First-principles data

1. HgNi3O4 [No. 164], start: r²SCAN: G0W0 from r2SCAN spin splitting of the conduction band edge (r2SCAN+G0W0) 0.00 eV, exchange splitting of the valence band maximum from G₀W₀ on top of r²SCAN 0.00 eV